crystal  system  method  result
product complex for the gas-phase ligand-exchange reaction SnH(CH$_3$)$_3$ + AlH$_3$ → SnH$_2$(CH$_3$)$_2$ + AlH$_2$(CH$_3$)  spin multiplicity 1  ωB97X-D3(BJ)  tin–carbon distance for the bond that the reaction cleaves 4.33 Å; Sn-C Mayer bond order (bond broken by the reaction) 0.00; aluminum–hydrogen distance for the bond that the reaction cleaves 1.87 Å; Al-H Mayer bond order (bond broken by the reaction) 0.29; Sn–H distance (bond formed in the reaction) 1.77 Å; Sn-H MBO (bond formed on reaction) 0.65
gas-phase ligand-exchange TS for Sn(CH$_3$)$_4$ + Zn(C$_2$H$_5$)$_2$ → Sn(C$_2$H$_5$)(CH$_3$)$_3$ + Zn(C$_2$H$_5$)(CH$_3$)  reaction path with 2S+1 = 1  ωB97X-D3(BJ)  bond-breaking Sn···C distance 2.58 Å; order of the breaking tin-carbon bond from Mayer analysis 0.35; bond-breaking Zn···C distance 2.13 Å; order of the breaking zinc-carbon bond from Mayer analysis 0.57; Sn···C separation in the nascent bond 2.58 Å; MBO of the forming Sn–C bond 0.37